Computed values

adsorbate-free TiN(100) paired with non-crystalline SiO₂ bearing 4.1 OH per square nanometre, initial uptake of RuO4 after the inhibitor trichloro(propyl)silane (100 Pa; a layer with a one-molecule gap in each cell wherever it stays), precursor at 10 Pa by transition-state theory on r2SCAN+rVV10 (no better than guessing on published processes) (remark: this method missed its lab check on sticking probabilities; first steps on ideal surfaces, not a film's selectivity; one patch of a glass that a learned potential made; the limits are for a further step that takes 1 s or no time; the slab has a lower form; this approach missed its lab check on selectivity; uptake on TiN(100) may be too high) → lower bound on log₁₀(r_TiN(100)/r_SiO₂) at 250 °C 10.0, lower bound on log₁₀(r_TiN(100)/r_SiO₂) at 350 °C 9.1, upper limit of the base-10 logarithm of the uptake rate on TiN(100) relative to SiO₂ at 250 °C 22.0, upper limit of the base-10 logarithm of the uptake rate on TiN(100) relative to SiO₂ at 350 °C 21.1